Q: What does r2SCAN give for the palladium manganese antimonide PdMnSb [F-43m, no. 216] (with the lattice vectors of NiMnSb)?
A: The computed band gap is 0.0 eV.

Task: estimate the PBE result for cubic perovskite lead hafnium oxide (initial space group: Pm-3m).
Answer: ΔHf -2.6 eV per atom

Task: estimate the PBEsol result for HfPt2NiSi4 [Pm].
Answer: volume per atom 15 Å³ per atom

Task: estimate the rigid-ion Morse (force field) result for the magnesium zinc oxide Mg3ZnO4 [P4/mmm, no. 123].
Answer: volume per atom 9 Å³ per atom